HfVN$_2$ in P4/mmm | AM05 | density of states within about 0.2 eV of the Fermi energy: 0.726 states/eV per atom | average electron speed at the Fermi level: 4.407 10⁵ m/s
SiPb in P6$_3$/mmc | PBE | density of states within about 0.2 eV of the Fermi energy: 0.587 states/eV per atom | structural energy difference relative to the I-4m2 form: 13.08 meV/atom
Ag (metallic silver) in C2/m | LDA | density of states within about 0.2 eV of the Fermi energy: 0.254 states/eV per atom | average electron speed at the Fermi level: 14.45 10⁵ m/s
Ru2Se3Te in P3m1 | PBE | density of states within about 0.2 eV of the Fermi energy: 0.779 states/eV per atom
CSi$_3$ in Pmma | WC | density of states within about 0.2 eV of the Fermi energy: 0.127 states/eV per atom
NaHgCl$_2$ in P4/mmm | LDA | density of states within about 0.2 eV of the Fermi energy: 0.244 states/eV per atom | average electron speed at the Fermi level: 6.945 10⁵ m/s
IrRhCu6 in P-6m2, at 12 GPa | r2SCAN | density of states within about 0.2 eV of the Fermi energy: 0.787 states/eV per atom
YPdSn in F-43m | LDA | density of states within about 0.2 eV of the Fermi energy: 1.204 states/eV per atom | average electron speed at the Fermi level: 2.629 10⁵ m/s | VRH shear modulus G: 30.16 GPa | Young's modulus (Voigt–Reuss–Hill average): 82.20 GPa | C$_{11}$: 157.4 GPa | C$_{12}$: 71.27 GPa
Co$_2$NiSi$_6$ in P-3m1, P = 2 GPa | PBEsol | density of states within about 0.2 eV of the Fermi energy: 0.216 states/eV per atom
VWN$_2$ in Pmm2 | WC | density of states within about 0.2 eV of the Fermi energy: 0.462 states/eV per atom
WNbS3Te in P3m1 | PBE+D3(BJ) | density of states within about 0.2 eV of the Fermi energy: 0.700 states/eV per atom | C$_{11}$: 78.44 GPa | C$_{12}$: 91.35 GPa | C$_{13}$: 22.70 GPa | C$_{33}$: 72.94 GPa | C$_{44}$: 18.55 GPa
SnMoSSe$_3$ in P3m1 | PBE | density of states within about 0.2 eV of the Fermi energy: 0.389 states/eV per atom
TiWAl$_6$ in P4/mmm, (001)-plane biaxial strain: -1.6% | PW91 | density of states within about 0.2 eV of the Fermi energy: 0.321 states/eV per atom | strain energy per atom: 7.966 meV/atom | average of the two in-plane principal stresses (tension taken as positive): -5.229 GPa
delta′-NbN in P63/mmc, started as NiAs type | WC | density of states within about 0.2 eV of the Fermi energy: 0.304 states/eV per atom | average electron speed at the Fermi level: 4.631 10⁵ m/s
VMoTe$_4$, two-dimensional crystal | BLYP | density of states within about 0.2 eV of the Fermi energy: 0.492 states/eV per atom
Ta3W2C5 in C2/m, -4.5% biaxial strain in the (001) plane | optB88-vdW | density of states within about 0.2 eV of the Fermi energy: 0.367 states/eV per atom